Calculated properties

rhombohedral TlAlSSe (space group R3m) by DFT-PBEsol -> lattice parameter a 3.653 angstrom, c lattice constant 22.59 angstrom, density ρ 6.531 g cm⁻³, mean nearest-neighbor separation 2.668 angstrom, minimum first-shell distance around Se 2.556 angstrom, longest Se–neighbour distance in the first coordination sphere 2.556 angstrom
InAlPSb (space group R3m), -1% uniaxial strain along [11-20] by DFT-PBE -> lattice parameter a 4.315 angstrom, c lattice constant 21.03 angstrom, density ρ 4.355 g cm⁻³, mean nearest-neighbor separation 2.506 angstrom, minimum first-shell distance around In 2.616 angstrom, longest In–neighbour distance in the first coordination sphere 2.856 angstrom
Eu2FeO3 (space group C2/c) by PBE+U -> lattice parameter a 5.429 angstrom, lattice constant b 11.17 angstrom, c lattice constant 12.48 angstrom, lattice parameter β (conventional cell) 96.70 degrees
tetragonal lead tin sulfide Pb$_3$SnS$_4$ (space group P4/mmm), +1.6% (110) biaxial strain by DFT-PBEsol -> lattice parameter a 4.170 angstrom, c lattice constant 11.95 angstrom, density ρ 6.944 g cm⁻³, strain perpendicular to the (110) plane -0.326 %